DFT results

compound & space group & functional & remark & result \\
\hline
Nb$_2$MoSb & Ama2 & DFT-r2SCAN & - & states at the Fermi level per eV per atom of its element (Nb 4d) 0.55; states at the Fermi level per eV per atom of its element (Mo 4d) 0.67; states at the Fermi level per eV per atom of its element (Sb 5s) 0.009; states at the Fermi level per eV per atom of its element (Sb 5p) 0.083 \\
C$_{19}$H$_{17}$NO$_2$ & P$\bar{1}$ & r²SCAN+rVV10 & - & electron density of states mass 4.8 m_e; effective density of conduction states at 300 K 2.7e+20 per cm³; distance to the next conduction band 0.02 eV; hole mass 4.5 m_e; hole density of states mass 6.2 m_e; effective density of valence states at 300 K 3.9e+20 per cm³ \\
Ta$_2$P & Pnnm & DFT-r2SCAN & - & plasma frequency 2.63 eV; rms Fermi velocity 3.36 ×10⁵ m/s; resistivity times mean free path 26.1 ×10⁻¹⁶ Ω m²; lowest plasma frequency 2.23 eV; highest plasma frequency 3.18 eV; resistivity times mean free path along best axis 19.8 ×10⁻¹⁶ Ω m² \\
Ba$_3$Pd$_2$ThO$_9$ & P$\bar{3}$m1 & DFT-r2SCAN & - & hole mass (in the ab plane) 3.5 m_e; hole mass (along c) 6.2 m_e \\
LiSc$_2$TaO$_6$ & R3 & DFT-r2SCAN & - & distance to the next valence band 0.00 eV \\
InVTe$_3$ & P2$_1$/m & r²SCAN+rVV10 & - & electron effective mass 0.33 electron masses \\
MgPd$_5$Cu$_2$ & I4/mmm & DFT-r2SCAN & - & reflectance (450 nm) 54 %; reflectance (550 nm) 60 %; reflectance (633 nm) 64 %; reflectance (650 nm) 65 % \\
Sc$_2$Mo & C2/m & DFT-r2SCAN & - & electrons per atom (filled shells, Sc 3d) 1.8; band centre from the Fermi level (filled shells, Sc 3d) -1.20 eV; electrons per atom (filled shells, Mo 4d) 5.5; band centre from the Fermi level (filled shells, Mo 4d) -1.99 eV \\
Tl$_4$OBr$_2$ & P2$_1$/m & r²SCAN+rVV10 & - & mean Bader basin volume (Tl) 30.4 Å³; mean Bader basin volume (O) 15.0 Å³; mean Bader basin volume (Br) 35.1 Å³ \\
Li3Y3ZrSe8 & R-3m & DFT-r2SCAN & - & hole mass (in the ab plane) 2.0 m_e; hole mass (along c) 0.40 m_e \\
Sr$_2$CuReO$_6$ & C2/m & DFT-r2SCAN & - & distance to the next valence band 0.00 eV \\
La$_{21}$Fe$_8$C$_{12}$Sb$_7$ & Fm$\bar{3}$m & DFT-r2SCAN & - & mean Bader basin volume (La) 25.7 Å³; mean Bader basin volume (Fe) 13.7 Å³; mean Bader basin volume (C) 15.1 Å³; mean Bader basin volume (Sb) 42.6 Å³ \\
HfZrZnAl & I-4m2 & DFT-r2SCAN & metallic, and in good metals electrons carry most of the heat & bulk over shear modulus 2.57; longitudinal sound speed 4.56 km/s; transverse sound speed 2.31 km/s; mean sound speed 2.59 km/s; Debye temperature 292 K; minimum lattice thermal conductivity 0.73 W/(m K) \\
C13H21NO3 & P21 & r²SCAN+rVV10 & - & shear modulus 6.0 GPa; Young's modulus 15.1 GPa; Poisson ratio 0.26; density 1.28 g/cm³; hydrostatic bulk modulus 10.5 GPa; universal anisotropy index 1.5 \\
Ca$_4$Cu$_3$Ga & Pmm2 & DFT-r2SCAN & - & volume 24.4 Å³ per atom \\
RbLa$_2$CuSe$_4$ & Cmcm & r²SCAN+rVV10 shifted to the HSE06 gap & - & refractive index at 589 nm (along a) 2.68; refractive index at 589 nm (along b) 2.57; refractive index at 589 nm (along c) 2.76 \\
Eu$_2$Ni$_{12}$P$_7$ & P$\bar{6}$ & DFT-r2SCAN & - & magnetic moment 0.00 μB per atom \\
NiZn$_7$ & Fm$\bar{3}$m & DFT-r2SCAN & - & colour CIELAB (L*) 85; colour CIELAB (a*) 5; colour CIELAB (b*) 2; colour CIELAB (C*) 6 \\
Zr6Bi2As & P-62m & DFT-r2SCAN & - & elastic constant (C11) 170 GPa; elastic constant (C12) 92.9 GPa; elastic constant (C13) 79.5 GPa; elastic constant (C33) 164 GPa; elastic constant (C44) 61.7 GPa \\
SrPdCuSb$_2$ & I$\bar{4}$m2 & DFT-r2SCAN & - & interband ε2 (0.5 eV) 22; interband ε2 (0.75 eV) 13; interband ε2 (1 eV) 9.2; interband ε2 (1.25 eV) 24; interband ε2 (1.5 eV) 20; interband ε2 (2 eV) 12 \\
Li$_2$HfBr$_6$ & P$\bar{3}$1c & r²SCAN+rVV10 & - & energy above hull 0.0 meV/atom; cohesive energy 3.77 eV/atom; density 4.70 g/cm³; formation energy with spin-orbit coupling -1.671 eV/atom \\
C$_7$H$_{14}$AgF$_3$O$_3$S$_4$Si & P2$_1$ & r²SCAN+rVV10 shifted to the HSE06 gap & - & refractive index at long wavelengths 1.71; electronic permittivity 2.93; refractive index at 589 nm 1.74; birefringence at long wavelengths 0.039; birefringence at 589 nm 0.043; Abbe number 40 \\
Cs$_2$KMg$_2$H$_7$ & I4/mmm & DFT-r2SCAN & - & volume 16.5 Å³ per atom \\
C36H16N4O2 & P-1 & r²SCAN+rVV10 & - & field gradient Vzz (O) -15.9 ×10²¹ V/m²; field gradient's asymmetry (O) 0.01; quadrupole coupling size (O) 9.83 MHz; highest NQR line (O) 2.95 MHz \\